Calculated properties

[DFT-r2SCAN] zinc-blende Ge0.5Si0.5, Pt_i center, ordered structure, neutral charge state (remark: rough, as an atom is too loosely held to be harmonic): stretching force constant between platinum and each of its 3 nearest silicon atoms = 5.6 eV/Å², stretching force constant between platinum and each of its 3 nearest germanium atoms = 5.4 eV/Å²